Calculated properties

* one nitrogen atom incorporated on the ruthenium sublattice of RuAl at 1.3 Å below the aluminum-terminated (100) face, N moves off-site on relaxation: rev-vdW-DF2 height of N above the clean surface's top atoms 0.60 Å, displacement of N from the lattice site 1.85 Å, distance from N to the nearest Al 1.97 Å, Bader charge of N -2.34 e, largest displacement of a host atom 0.28 Å
* nitrogen replacing one molybdenum atom 4.6 Å beneath the silicon-terminated (10-11) face of hexagonal MoSi2, N moves off-site on relaxation: rev-vdW-DF2 height of N above the clean surface's top atoms -3.40 Å, displacement of N from the lattice site 1.35 Å, distance from N to the nearest Si 1.83 Å, Bader charge of N -2.03 e, largest displacement of a host atom 0.40 Å
* transition-state structure for N diffusing into the Rh(111) slab, 5.3 nitrogen adatoms per square nanometer (3 per cell), all left on the surface but the most weakly bound, which is between its best surface site and its best buried site no deeper than 2.15 Å: rev-vdW-DF2 height of N above the clean surface's top atoms 0.11 Å, distance from N to the nearest Rh 1.78 Å, distance from N to the nearest other N of the layer 3.64 Å, Bader charge of N -0.73 e